Computed values

- LiF(100), ligand transfer F* + ZrCl4 → Cl* + ZrFCl3, which hands Cl to a top Li atom (originally bonded to 5 F), 1.18 nm² cell: HSE06-D3(BJ)//r2SCAN+rVV10 (remark: not checked against measurements) relative energy of the most stable bound configuration found, referenced to the separated reactants -1.48 eV, reaction energy from the most strongly bound state found to the separated products 1.45 eV
- fluorinated (0001)-oriented alpha-phase Al2O3, fluorine areal density 10.2×10¹⁴ cm⁻², ligand transfer F* + Al(CH3)3 → CH3* + AlF(CH3)2, which hands CH3 to a top Al atom (originally bonded to 2 O and 2 F; already with 1 CH3 in place of as many F), 1.37 nm² slab cell: ωB97M-V//r2SCAN+rVV10 (remark: not checked against measurements; the starting surface has a lower form) relative energy of the most stable bound configuration found, referenced to the separated reactants -2.34 eV
- ZrF4 (β polymorph), (-111) surface, ligand transfer F* + AlCl(CH3)2 → CH3* + AlFCl(CH3), which hands CH3 to a top Zr atom (originally bonded to 6 F), 1.80 nm² slab cell: r2SCAN+rVV10 (remark: not checked against measurements) relative energy of the most stable bound configuration found, referenced to the separated reactants -1.75 eV, reaction energy from the most strongly bound state found to the separated products 2.24 eV
- m-ZrO2(-111) fluorinated to 18.0 F per nm², ligand transfer F* + TiCl4 → Cl* + TiFCl3, which hands Cl to a top Zr atom (originally bonded to 5 F and 3 O; already with 1 Cl in place of as many F), 1.33 nm² slab cell: rev-vdW-DF2//r2SCAN+rVV10 (remark: not checked against measurements; the starting surface has a lower form; the surface is metastable, as it has a lower form) relative energy of the most stable bound configuration found, referenced to the separated reactants -0.74 eV